CaSn2S3 (P-3m1) / r2SCAN meta-GGA / energy separation between the two highest valence bands 2.06 eV
MgCoMn3O8 (C2/m) / HSE06 hybrid DFT (remark: In HSE06's run a moment on Co fell from 1.80 to 0.03 μB. In many like cases that we examined, a state that kept its moment lay lower in HSE06, so this gap may be a higher state's, and far off) / max. abs. magnetic moment per Mn atom (within atomic spheres) 3.41 μ_B